Q: What does r2SCAN on HSE06 geometries give for Se on O's site in alpha-Al2O3 (space group R-3c) (charge +1, spin 1/2, about C2 symmetry, nucleus: Al with 6 O at 1.85 to 2.04 Å, 4.74 Å from the atom with the most spin, mean of 2 alike) (remark: this charge is never the stable one; the isotropic part lacks core polarization)?
A: The isotropic ²⁷Al HFCC is 5.92 MHz and the ²⁷Al anisotropic hyperfine constant b (A∥ = a + 2b) is 1.27 MHz.

Task: estimate the r2SCAN on HSE06 geometries result for Y on Al's site next to interstitial N in wurtzite AlN (space group P63mc) (charge +2, spin 1/2, about C1 symmetry, nucleus: Al with 5 N at 1.86 to 2.14 Å and 2 Al at 2.61 to 2.62 Å, 1.88 Å from the atom with the most spin) (remark: the isotropic part lacks core polarization).
Answer: isotropic ²⁷Al HFCC 4.11 MHz and ²⁷Al anisotropic hyperfine constant b (A∥ = a + 2b) 3.75 MHz